Compound & Case & Method & Remark & Result \\
\hline
decomposition of Mo(OH)* into MoO* and H* over the Mo/Si-terminated (110) facet of MoSi2 in its tetragonal phase & - & harmonic transition-state theory on optB88-vdW//rev-vdW-DF2 & the same calculation in rev-vdW-DF2 missed its lab check on barriers & base-10 logarithm of the forward reaction rate constant in s⁻¹ at 200 °C 0.3; base-10 logarithm of the forward reaction rate constant in s⁻¹ at 300 °C 2.3; base-10 logarithm of the forward reaction rate constant in s⁻¹ at 400 °C 3.7; log10 k_b (s⁻¹ per site, unit coverages) at 300 °C 2.4 \\
reaction Ru(Cp)* + H* → Ru* + CpH* on Ru(0001) & - & harmonic transition-state theory on rev-vdW-DF2 & this method missed its lab check on barriers; the saddle is only one stage's, and another may be higher; DFT didn't follow the whole path & log10(k_f/s⁻¹) at 200 °C, per site at unit coverages -6.1; log10(k_f/s⁻¹) at 300 °C, per site at unit coverages -3.0; log10(k_f/s⁻¹) at 400 °C, per site at unit coverages -0.9; log10 k_b (s⁻¹ per site, unit coverages) at 300 °C 4.3 \\
surface step SiCl2OC(CH3)(CHC(CH3)(O))* → SiClOC(CH3)(CHC(CH3)(O))* + Cl* on the Ni/Si-terminated NiSi(111) surface & - & harmonic transition-state theory on RPBE//rev-vdW-DF2 & the surface itself rearranges & base-10 logarithm of the forward reaction rate constant in s⁻¹ at 200 °C 5.5; base-10 logarithm of the forward reaction rate constant in s⁻¹ at 300 °C 6.8; base-10 logarithm of the forward reaction rate constant in s⁻¹ at 400 °C 7.7; log10 k_b (s⁻¹ per site, unit coverages) at 300 °C 2.6 \\
surface dissociation step CH3N(CH)CH2CH2N(CH3)CH3* + * → CH3N(CH)CH2CH2N(CH2)CH3* + H* on Al/Co-terminated CoAl(110) & - & harmonic transition-state theory on optB88-vdW//rev-vdW-DF2 & the same calculation in rev-vdW-DF2 missed its lab check on barriers & base-10 logarithm of the forward reaction rate constant in s⁻¹ at 200 °C 1.9; base-10 logarithm of the forward reaction rate constant in s⁻¹ at 300 °C 3.6; base-10 logarithm of the forward reaction rate constant in s⁻¹ at 400 °C 4.8; log10 k_b (s⁻¹ per site, unit coverages) at 300 °C 4.0 \\
ring-to-chain isomerization of adsorbed C6 on Ir(211) & chain-C6: a chain of bare carbon atoms, ring-C6: a ring of bare carbon atoms & harmonic transition-state theory on optB88-vdW//rev-vdW-DF2 & the same calculation in rev-vdW-DF2 missed its lab check on barriers & base-10 logarithm of the forward reaction rate constant in s⁻¹ at 200 °C 4.1; base-10 logarithm of the forward reaction rate constant in s⁻¹ at 300 °C 5.7; base-10 logarithm of the forward reaction rate constant in s⁻¹ at 400 °C 6.8; log10 k_r (s⁻¹) for the reverse reaction at 300 °C -4.9 \\
SiHI(a) → SiI(a) + H(a) on the Si-terminated (112) face of the tetragonal polymorph of WSi2 & - & harmonic transition-state theory on optB88-vdW//rev-vdW-DF2 & the same calculation in rev-vdW-DF2 missed its lab check on barriers; the barrier may be too low, as DFT didn't follow the whole path & base-10 logarithm of the forward reaction rate constant in s⁻¹ at 200 °C 6.8; base-10 logarithm of the forward reaction rate constant in s⁻¹ at 300 °C 7.9; base-10 logarithm of the forward reaction rate constant in s⁻¹ at 400 °C 8.6; log10 k_b (s⁻¹ per site, unit coverages) at 300 °C 6.3 \\
the reaction MoCp(CO)2(NO)* → Mo(CO)2(NO)* + (Cp)* on Mo(110) precovered with 1.1 (Cp) per nm² & 1.75 nm² cell & harmonic transition-state theory on optB88-vdW//rev-vdW-DF2 & the same calculation in rev-vdW-DF2 missed its lab check on clean surfaces' barriers; it may split as it lands; DFT didn't follow the whole path; may be too fast, as any rise to the separated fragments isn't counted & base-10 logarithm of the forward reaction rate constant in s⁻¹ at 200 °C -13.6; base-10 logarithm of the forward reaction rate constant in s⁻¹ at 300 °C -8.8; base-10 logarithm of the forward reaction rate constant in s⁻¹ at 400 °C -5.4 \\
the reaction SiF3I* → SiF3* + I* on Si-terminated MnP-type RhSi(011) (axes b < a < c) & - & harmonic transition-state theory on rev-vdW-DF2 & this method missed its lab check on barriers & base-10 logarithm of the forward reaction rate constant in s⁻¹ at 200 °C 7.7; base-10 logarithm of the forward reaction rate constant in s⁻¹ at 300 °C 8.5; base-10 logarithm of the forward reaction rate constant in s⁻¹ at 400 °C 9.0; log10 k_b (s⁻¹ per site, unit coverages) at 300 °C -3.3; common logarithm of the reaction probability per molecule striking the surface from the gas at 300 °C -4.0 \\
surface dissociation step TiH(NH)F* + * → Ti(NH)F* + H* on N/Ti-terminated TiN(100) & - & harmonic transition-state theory on optB88-vdW//rev-vdW-DF2 & the same calculation in rev-vdW-DF2 missed its lab check on barriers & base-10 logarithm of the forward reaction rate constant in s⁻¹ at 200 °C -1.4; base-10 logarithm of the forward reaction rate constant in s⁻¹ at 300 °C 1.1; base-10 logarithm of the forward reaction rate constant in s⁻¹ at 400 °C 3.0; log10 k_b (s⁻¹ per site, unit coverages) at 300 °C 9.3 \\
reaction Co(Cp)* → Co* + (Cp)* on Co/Si-terminated CoSi(100) & - & harmonic transition-state theory on rev-vdW-DF2 & this method missed its lab check on barriers; a much lower path may exist; DFT didn't follow the whole path & base-10 logarithm of the forward reaction rate constant in s⁻¹ at 200 °C -9.7; base-10 logarithm of the forward reaction rate constant in s⁻¹ at 300 °C -5.7; base-10 logarithm of the forward reaction rate constant in s⁻¹ at 400 °C -2.8; log10 k_b (s⁻¹ per site, unit coverages) at 300 °C 8.4 \\
decomposition of surface-bound CH3NC(CH3)NCH2 to surface-bound CH3NC(CH3)NCH and hydrogen adatom on Rh(111) & - & harmonic transition-state theory on RPBE//rev-vdW-DF2 & - & base-10 logarithm of the forward reaction rate constant in s⁻¹ at 200 °C 6.8; base-10 logarithm of the forward reaction rate constant in s⁻¹ at 300 °C 7.9; base-10 logarithm of the forward reaction rate constant in s⁻¹ at 400 °C 8.7; log10 k_b (s⁻¹ per site, unit coverages) at 300 °C 7.2; common logarithm of the reaction probability per molecule striking the surface from the gas at 300 °C -0.1 \\
Al(CH3)Cl2* → Al(CH3)Cl* + Cl* on the Al-terminated Al3Ti(110) surface & - & harmonic transition-state theory on RPBE//rev-vdW-DF2 & - & base-10 logarithm of the forward reaction rate constant in s⁻¹ at 200 °C 10.5; base-10 logarithm of the forward reaction rate constant in s⁻¹ at 300 °C 10.9; base-10 logarithm of the forward reaction rate constant in s⁻¹ at 400 °C 11.2; log10 k_b (s⁻¹ per site, unit coverages) at 300 °C 11.8; common logarithm of the reaction probability per molecule striking the surface from the gas at 300 °C 0.0 \\
the reaction AlF* + H* → Al* + HF* on Al-terminated Al3Ta(110) & - & harmonic transition-state theory on RPBE//rev-vdW-DF2 & a lower path, on which other bonds change too, may exist & log10(k_f/s⁻¹) at 200 °C, per site at unit coverages -3.7; log10(k_f/s⁻¹) at 300 °C, per site at unit coverages -0.8; log10(k_f/s⁻¹) at 400 °C, per site at unit coverages 1.2; log10 k_b (s⁻¹ per site, unit coverages) at 300 °C 8.1 \\
CNH* → CN* + H* on the Al-terminated RuAl(100) surface & - & harmonic transition-state theory on RPBE//rev-vdW-DF2 & a much lower path may exist & base-10 logarithm of the forward reaction rate constant in s⁻¹ at 200 °C 0.9; base-10 logarithm of the forward reaction rate constant in s⁻¹ at 300 °C 3.2; base-10 logarithm of the forward reaction rate constant in s⁻¹ at 400 °C 4.8; log10 k_b (s⁻¹ per site, unit coverages) at 300 °C -4.9 \\
the reaction SiBr3I* → SiBr3* + I* on Si-terminated NbSi2(10-12) & - & harmonic transition-state theory on optB88-vdW//rev-vdW-DF2 & the same calculation in rev-vdW-DF2 missed its lab check on barriers & base-10 logarithm of the forward reaction rate constant in s⁻¹ at 200 °C 11.9; base-10 logarithm of the forward reaction rate constant in s⁻¹ at 300 °C 12.0; base-10 logarithm of the forward reaction rate constant in s⁻¹ at 400 °C 12.1; log10 k_b (s⁻¹ per site, unit coverages) at 300 °C -1.0; common logarithm of the reaction probability per molecule striking the surface from the gas at 300 °C 0.0 \\
CCN* → C2* + N* on the Si-terminated TaSi2(10-12) surface & - & harmonic transition-state theory on RPBE//rev-vdW-DF2 & the surface itself rearranges & base-10 logarithm of the forward reaction rate constant in s⁻¹ at 200 °C 0.3; base-10 logarithm of the forward reaction rate constant in s⁻¹ at 300 °C 2.5; base-10 logarithm of the forward reaction rate constant in s⁻¹ at 400 °C 4.0; log10 k_b (s⁻¹ per site, unit coverages) at 300 °C 0.0 \\
the reaction AlCl3* + CuCl* → AlCl4* + Cu* on Al-terminated θ-CuAl2(001) & - & harmonic transition-state theory on optB88-vdW//rev-vdW-DF2 & the same calculation in rev-vdW-DF2 missed its lab check on barriers; the surface itself rearranges & log10(k_f/s⁻¹) at 200 °C, per site at unit coverages 6.5; log10(k_f/s⁻¹) at 300 °C, per site at unit coverages 7.5; log10(k_f/s⁻¹) at 400 °C, per site at unit coverages 8.3; log10 k_b (s⁻¹ per site, unit coverages) at 300 °C 8.5 \\
reaction HCl* → Cl* + H* on Si-terminated CoSi2(111) precovered with 8.1 Cl per nm² & slab cell with a surface area of 1.12 nm² & harmonic transition-state theory on rev-vdW-DF2 & this method missed its lab check on clean surfaces' barriers; the surface itself rearranges; the barrier may be too high, as the path starts above the reactants' lowest state & base-10 logarithm of the forward reaction rate constant in s⁻¹ at 200 °C -7.5; base-10 logarithm of the forward reaction rate constant in s⁻¹ at 300 °C -4.3; base-10 logarithm of the forward reaction rate constant in s⁻¹ at 400 °C -2.1; log10 k_b (s⁻¹ per site, unit coverages) at 300 °C 2.7 \\
dissociation of Si3H8* into SiH3SiHSiH3* and H* on the Si-terminated C54 TiSi2(111) surface precovered with 10.3 Cl atoms/nm² & slab cell with a surface area of 1.36 nm² & harmonic transition-state theory on r²SCAN+rVV10//rev-vdW-DF2 & the same calculation in rev-vdW-DF2 missed its lab check on clean surfaces' barriers; the surface itself rearranges; the layer rearranges into a lower form than its reference; an adsorbed state may be short-lived; it may split as it lands; the layer has a lower arrangement that the search missed; counts from the reactant's rearranged layer; the top may be too high, as its layer is in a higher form than the reactant's; may include a further rebuilding of the surface & base-10 logarithm of the forward reaction rate constant in s⁻¹ at 200 °C -11.7; base-10 logarithm of the forward reaction rate constant in s⁻¹ at 300 °C -7.7; base-10 logarithm of the forward reaction rate constant in s⁻¹ at 400 °C -4.8 \\
reaction CH3* + O* → CH2* + OH* on the Cu(111) surface & - & harmonic transition-state theory on r²SCAN+rVV10//rev-vdW-DF2 & the same calculation in rev-vdW-DF2 missed its lab check on barriers & log10(k_f/s⁻¹) at 200 °C, per site at unit coverages 1.3; log10(k_f/s⁻¹) at 300 °C, per site at unit coverages 3.3; log10(k_f/s⁻¹) at 400 °C, per site at unit coverages 4.7; log10 k_b (s⁻¹ per site, unit coverages) at 300 °C 4.5 \\
the reaction cyclo[C(CH3)(SiH2)CHCHCHCH]* → cyclo[C(CH3)(SiH)CHCHCHCH]* + H* on Si-terminated PtSi(011) (axes b < a < c) & - & harmonic transition-state theory on RPBE//rev-vdW-DF2 & the saddle has no imaginary mode on a rigid slab & base-10 logarithm of the forward reaction rate constant in s⁻¹ at 200 °C 5.4; base-10 logarithm of the forward reaction rate constant in s⁻¹ at 300 °C 6.7; base-10 logarithm of the forward reaction rate constant in s⁻¹ at 400 °C 7.5; log10 k_b (s⁻¹ per site, unit coverages) at 300 °C 5.1 \\
*Al(C2H5)3 + *IrF6 → *Al(C2H5)3F + *IrF5 on the mixed Al/Ir-terminated IrAl(110) surface & - & harmonic transition-state theory on r²SCAN+rVV10//rev-vdW-DF2 & the same calculation in rev-vdW-DF2 missed its lab check on barriers; a bond is so stretched that an adsorbate may be little more than its pieces; the surface itself rearranges; the barrier may be far too high, as the path may not begin at the reactant's lowest pose; only an estimate, as no saddle converged & log10(k_f/s⁻¹) at 200 °C, per site at unit coverages 4.9; log10(k_f/s⁻¹) at 300 °C, per site at unit coverages 6.1; log10(k_f/s⁻¹) at 400 °C, per site at unit coverages 6.9 \\
reaction WH2Cp2* → WH2(Cp)* + (Cp)* on W(110) & - & harmonic transition-state theory on RPBE//rev-vdW-DF2 & the barrier may be too low, as DFT didn't follow the whole path; the barrier may be far too high, as the path may not begin at the reactant's lowest pose; it probably has a faster way to split & base-10 logarithm of the forward reaction rate constant in s⁻¹ at 200 °C 8.7; base-10 logarithm of the forward reaction rate constant in s⁻¹ at 300 °C 9.4; base-10 logarithm of the forward reaction rate constant in s⁻¹ at 400 °C 9.9; log10 k_b (s⁻¹ per site, unit coverages) at 300 °C 3.2; common logarithm of the reaction probability per molecule striking the surface from the gas at 300 °C 0.0 \\
dissociation of adsorbed CH3CH2CH into adsorbed CH3CH2C and an adsorbed H atom on Al-terminated γ-TiAl(110) & - & harmonic transition-state theory on r²SCAN+rVV10//rev-vdW-DF2 & the same calculation in rev-vdW-DF2 missed its lab check on barriers; the slab's lower magnetic state isn't used & base-10 logarithm of the forward reaction rate constant in s⁻¹ at 200 °C 9.7; base-10 logarithm of the forward reaction rate constant in s⁻¹ at 300 °C 10.4; base-10 logarithm of the forward reaction rate constant in s⁻¹ at 400 °C 10.8; log10 k_b (s⁻¹ per site, unit coverages) at 300 °C 5.5 \\